DFT results

Within GGA-PBEsol, intermetallic Mn₂Fe₂Ni₂Pd in Imm2 (remark: doubtful) is found to have a Ni–neighbour distance averaged over the 11 closest atoms of 2.512 Å.